Computed values

| Compound | Symmetry | System | Theory | Remark | Result |
|---|---|---|---|---|---|
| Y2Pt4InAl | - | (10-10) film, about 8 Å thick, with Ni for the outermost Pt | hybrid DFT (HSE06) | - | mean density of states in a window of roughly ±0.2 eV centred on E_F 0.480 states/eV per atom |
| Zr₄C₂TeSe(112̄0) | P6̄m2, no. 187 | 5.2-Å-thick slab | DFT (PBEsol) | - | mean density of states in a window of roughly ±0.2 eV centred on E_F 0.532 states/eV per atom |
| LaCoNiP₂ | - | (100) film, t ≈ 8 Å, outermost La atoms replaced with Y | BLYP | - | mean density of states in a window of roughly ±0.2 eV centred on E_F 0.648 states/eV per atom |
| WRu₃ | I4/mmm, no. 139 | - | DFT (r2SCAN) | - | mean density of states in a window of roughly ±0.2 eV centred on E_F 0.804 states/eV per atom; avg. Fermi velocity v_F 5.146 10⁵ m/s |
| WCr(110) | Pm3̄m, no. 221 | 10.6-Å-thick slab | DFT (r2SCAN) | - | mean density of states in a window of roughly ±0.2 eV centred on E_F 0.779 states/eV per atom |
| HfZr₂Ag(110) | P4/mmm, no. 123 | 11.1-Å-thick slab | hybrid DFT (HSE06) | doubtful | mean density of states in a window of roughly ±0.2 eV centred on E_F 0.876 states/eV per atom |
| SrMg₂Ag(001) | Cmcm, no. 63 | 4.2-Å-thick slab | DFT (r2SCAN) | - | mean density of states in a window of roughly ±0.2 eV centred on E_F 0.641 states/eV per atom |
| IrPd₂Sn₄ | - | (10-11) film, ~11 Å thick, indexed on the ordered crystal's axes, outermost Sn replaced by Ge | DFT (LDA) | - | mean density of states in a window of roughly ±0.2 eV centred on E_F 0.392 states/eV per atom |
| Ag2In3 | C2/m | (100) surface, 9.0 Å film | hybrid DFT (HSE06) | doubtful | mean density of states in a window of roughly ±0.2 eV centred on E_F 0.329 states/eV per atom |
| Ni(101̄1) | R3̄m, no. 166 | 10.5-Å-thick slab | BEEF-vdW | - | mean density of states in a window of roughly ±0.2 eV centred on E_F 1.782 states/eV per atom; spin polarization near E_F -82.47 %; max. atomic spin moment m_s 0.691 Bohr magnetons |
| Nb₅W₃(110) | P4/mmm, no. 123 | 9.1-Å-thick slab | rev-vdW-DF2 | - | mean density of states in a window of roughly ±0.2 eV centred on E_F 0.990 states/eV per atom |
| Hf5TaFe4 | P4/mmm | (110) surface, 8.8 Å film | DFT (PBEsol) | - | mean density of states in a window of roughly ±0.2 eV centred on E_F 0.969 states/eV per atom |